| formula | symmetry | case | theory | remark | result |
|---|---|---|---|---|---|
| uncovered monoclinic ZrO2 (-111) | - | ligand transfer O* + BBr3 → O-BBr2* + Br*, which hands Br to a top Zr atom (originally bonded to 6 O), 1.33 nm^2 surface supercell | r2SCAN+rVV10 | - | zero-point correction to the adsorption energy before reaction 0.04 eV |
| the intermediate in the aqueous oxidation of the Si-H bond of Si(OH)3-H by H2SO5 | - | 3 further explicit waters, etchant at 1 mol/L, its parts already together, multistep oxidation; at this point: adduct | B3LYP-D4/C-PCM | - | Si-H distance (bond to the leaving group) 1.476 Å |
| antipolar orthorhombic (Pbca) ZrO2 with N on 1.56% of the anion sites and F on 1.56% of the anion sites | - | no external stress, supercell composition Zr32O62NF | r2SCAN+rVV10 | - | effective coordination number of F 3.0; mean bond length of F 2.259 Å |
| excess hydrogen atom in a-Ta50Si20N30 | - | single-cell result, rate-determining transition state of the easiest path percolating through the periodic cell, local environment Si 1.53, Ta 2.23, Ta 2.41 Å, without zero-point energy | PBEsol on rescaled r2SCAN geometries | not checked against measurements; for H in metallic glasses such barriers are mostly above the measured ones; a learned potential made the glass | activation energy of permeation (per atom, from H2 gas) 0.82 eV; activation energy of diffusion 1.09 eV |
| a-SiO2 functionalized with OH at 4.1 groups/nm² | - | C atom (in C16H41HfN4; bonded to 2 H, N and C; C-N 1.49 Å, C-C 1.51 Å; one of 3 alike) of reacted Hf(NEt2)4 (turned into C16H41HfN4 (with H from the slab, on O)), adsorbed at an areal density of 0.34/nm² | HSE06 ΔSCF on r2SCAN+rVV10 geometries | not checked against measurements; one small patch, and a learned potential made the glass; the surface is metastable, as it has a lower form; other products may be lower | core-level C 1s binding-energy shift (relative to C bonded to 2 H, N and C in gaseous Hf(NEt2)4, a mean over 8 such atoms) 0.84 eV |
| amorphous indium zinc oxide with an atomic In:Zn ratio of 1:3 | - | O atom (bonded to 4 Zn; 3.95 Å from the defect) at an O vacancy (charge +2; the missing O was bonded to 3 In and 1 Zn; nearest metals In at 2.0 Å, Zn at 2.3 Å, In at 2.4 Å, In at 2.7 Å and In at 3.5 Å) | HSE06 on r2SCAN geometries | such values missed their lab check; a learned potential made the glass; includes a lasting rearrangement of the glass | quadrupole coupling C_Q of ¹⁷O 2.61 MHz |
| Se vacancy–F complex near the amorphous Al2O3/monolayer WSe2 interface | - | 1.6 Å inside the WSe2 monolayer, measured from interface 1 | r2SCAN+rVV10 | one site in one model; one charge is only metastable; the same calculation in HSE06 missed its lab check | transition level above valence band of monolayer WSe2 (-2/-3) 1.82 eV |
| iridium | Fm-3m | defect pair of aluminum and off-center fluorine, each replacing one iridium atom,, 108 atoms in the defect-free supercell | RPBE on rescaled r2SCAN geometries | not checked against measurements; may include binding to the vacancy beside F; only an order of magnitude, with no vibrational entropy | log10 of the equilibrium pairing constant (the pairs' concentration over the product of the lone atoms', all per host atom, in dilute solution at 100 °C) 12.8; log10 of the equilibrium pairing constant (the pairs' concentration over the product of the lone atoms', all per host atom, in dilute solution at 400 °C) 7.3 |
| cyclo[CH(SiI2)CHCHCHCH]* → Cp(ads) + SiI2* on the Si/Ti-terminated (0001) surface of Ti5Si3 | - | - | optB88-vdW//rev-vdW-DF2 | the same calculation in rev-vdW-DF2 missed its lab check; the surface itself rearranges; the program warned about an electronic state | activation barrier from the adsorbed reactant 0.95 eV |
| Ti | P63/mmc | Cl migration by the interstitial mechanism, in the slowest direction, along [001] | r2SCAN+rVV10 + harmonic transition-state theory on rescaled r2SCAN geometries and vibrations | not checked against measurements | log10 of the diffusivity in m²/s (100 °C) -27.1; log10 of the diffusivity in m²/s (400 °C) -17.6; log10 of the diffusivity in m²/s (800 °C) -13.2; activation energy of diffusion (Arrhenius slope at 400 °C) 1.58 eV; log10 of the diffusion prefactor D0 in m²/s (400 °C) -5.7 |
| As-vacancy defect close to the Al2O3-on-GaAs(001) interface (GaAs termination: Ga) | - | GaAs side of interface 1 (upper cation-terminated (001) face, against Al2O3), 4.7 Å deep, coordinated by 4 Ga | HISS | one site in one model; the defect moves or rebonds away from this site; the same calculation in HSE06 missed its lab check | transition level above valence band of GaAs (-1/-3) 1.01 eV |
| cadmium telluride | - | pair made of a phosphorus atom occupying a tellurium lattice site and an arsenic atom occupying a tellurium lattice site, charge +2, atom: P with 1 As at 2.34 Å and 3 Cd at 2.50 to 2.60 Å, part of the defect | r2SCAN | - | Bader charge of P (ground state) -0.58 e |
| the reactant complex of the gas-phase ligand exchange SnHCl3 + BH3 → SnH2Cl2 + BH2Cl | - | singlet | ωB97X-D3(BJ) | - | entropy at 298 K and 1 bar relative to the separated reactants -122.2 J/(mol K); Sn-B distance (additional bond between the two reactants) 2.33 Å; Sn-B Mayer bond order (additional bond between the two reactants) 0.40; H-B distance (additional bond between the two reactants) 1.26 Å; H-B Mayer bond order (additional bond between the two reactants) 0.66; total Hirshfeld charge on the first reactant's atoms 0.15 e |
| HZO | Pc | pair made of hydrogen at an interstitial site and a tungsten atom occupying a hafnium lattice site, polar orthorhombic phase, Hf and Zr in alternate (001) planes, charge -2, spin 1/2, about C1 symmetry, nucleus: H with 1 W at 1.71 Å, 1 Zr at 2.16 Å and 1 Hf at 2.21 Å, part of the defect, 1.71 Å from the atom with the most spin | HSE06 | - | principal ¹H hyperfine value (smallest in size) -11.4 MHz; principal ¹H hyperfine value (middle in size) -38.8 MHz; principal ¹H hyperfine value (largest in size) -47.1 MHz |
| c-boron nitride | - | arsenic at an interstitial site, charge state -1 | PBEsol (partly with r2SCAN force constants) + T-matrix | not checked against measurements; the defect's scattering is probably a little low; a charged defect's resonance can depend on the cell's size; from a small supercell, whose images affect the defect strongly | lowest resonant phonon-scattering frequency (sharp or broad, from the scattering phase shifts) 7.6 THz |
| GaSb:Se (F-43m, N_Se = 5.5×10²⁰ cm⁻³, 3.12% of Sb sites) | - | periodic dopant array, charge state q = 0, cell fixed to the undoped r2SCAN+rVV10 lattice, no SOC | r2SCAN | not checked against measurements; the mass is rough, as the band is strongly mixed | band velocity relative to the undoped band's (corrected for the array's band folding, at the Fermi surface) 0.88 |